First-principles data

formula, symmetry, theory, result
Fe7Ti3O15, Cc, r²SCAN+U, iron 3d occupation number per atom 5.9; normalized first moment of the occupied Fe 3d projected density of states about the VBM -5.51 eV; titanium 3d occupation number per atom 1.9; normalized first moment of the occupied Ti 3d projected density of states about the VBM -4.96 eV; oxygen 2p occupation number per atom 5.1; normalized first moment of the occupied O 2p projected density of states about the VBM -4.37 eV
NpO₆Pb₂Sr, "R3, #146", r²SCAN+U, neptunium 5f occupation number per atom 3.5; normalized first moment of the occupied Np 5f projected density of states about the VBM -1.40 eV; oxygen 2p occupation number per atom 4.8; normalized first moment of the occupied O 2p projected density of states about the VBM -2.03 eV
Bi₂Hf₆Ni, "P6̄2m, #189", DFT-r2SCAN, bismuth 6p occupation number per atom 3.6; Bi 6p-band center vs. EF (occupied states) -3.90 eV
Te₂Y₃, "R3̄m, #166", r²SCAN+rVV10, yttrium 4d occupation number per atom 2.1; Y 4d-band center vs. EF (occupied states) -2.26 eV; tellurium 5s occupation number per atom 1.6; Te 5s-band center vs. EF (occupied states) -12.64 eV; tellurium 5p occupation number per atom 4.5; Te 5p-band center vs. EF (occupied states) -4.34 eV
MnFe6Ge6, Immm, DFT-r2SCAN, germanium 4p occupation number per atom 3.0; Ge 4p-band center vs. EF (occupied states) -4.33 eV
CsF₆Ga₃O₆Se₂, "P6₃mc, #186", DFT-r2SCAN, selenium 4p occupation number per atom 2.1; normalized first moment of the occupied Se 4p projected density of states about the VBM -3.92 eV; oxygen 2p occupation number per atom 4.9; normalized first moment of the occupied O 2p projected density of states about the VBM -1.95 eV; fluorine 2p occupation number per atom 5.6; normalized first moment of the occupied F 2p projected density of states about the VBM -3.29 eV
CuSc₅, "C2/m, #12", DFT-r2SCAN, scandium 3d occupation number per atom 1.9; Sc 3d-band center vs. EF (occupied states) -0.98 eV; copper 3d occupation number per atom 9.7; Cu 3d-band center vs. EF (occupied states) -3.38 eV
K₃O₇Si₂Y, "P6₃/mmc, #194", DFT-r2SCAN, oxygen 2p occupation number per atom 5.2; normalized first moment of the occupied O 2p projected density of states about the VBM -2.13 eV
Ti2WGa2, P4/mbm, DFT-r2SCAN, gallium 4p occupation number per atom 2.5; Ga 4p-band center vs. EF (occupied states) -2.70 eV
ZnF2·2H2O, C2/m, r²SCAN+rVV10, fluorine 2p occupation number per atom 5.7; normalized first moment of the occupied F 2p projected density of states about the VBM -2.54 eV
GeHfNi₂, "Cmcm, #63", DFT-r2SCAN, nickel 3d occupation number per atom 8.8; Ni 3d-band center vs. EF (occupied states) -2.25 eV; hafnium 5d occupation number per atom 3.1; Hf 5d-band center vs. EF (occupied states) -2.87 eV; germanium 4s occupation number per atom 1.4; Ge 4s-band center vs. EF (occupied states) -9.80 eV
BaCe2MnN4, Cmcm, DFT-r2SCAN, manganese 3d occupation number per atom 5.2; normalized first moment of the occupied Mn 3d projected density of states about the VBM -2.92 eV; nitrogen 2p occupation number per atom 4.1; normalized first moment of the occupied N 2p projected density of states about the VBM -2.78 eV